Q: What does TASK give for near-interfacial O_i defect in an a-Al2O3/a-In3GaZn2O8 stack (2.7 Å into the amorphous In3GaZn2O8 from interface 1, bonded to 1 In + 1 O + 1 Zn at charge +1, bonded to 2 Ga + 1 In at charge -2) (remark: one site in one model; the glass itself may hold the carrier; the defect moves or rebonds away from this site; not converged with the cell's size; the same calculation in HSE06 missed its lab check)?
A: The thermodynamic transition level ε(0/-2) relative to the valence band maximum of amorphous In3GaZn2O8 is 0.33 eV.

Task: estimate the TASK result for Ga substituting for Hf near the a-HfO2/a-In3GaZn2O8 interface (site in the amorphous In3GaZn2O8 film, 0.1 Å off interface 1, CN = 6 (O)) (remark: one site in one model; the glass itself may hold the carrier; involves a charge at which the stack's own anions bond to each other; the same calculation in HSE06 missed its lab check).
Answer: thermodynamic transition level ε(+1/-1) relative to the valence band maximum of amorphous In3GaZn2O8 0.26 eV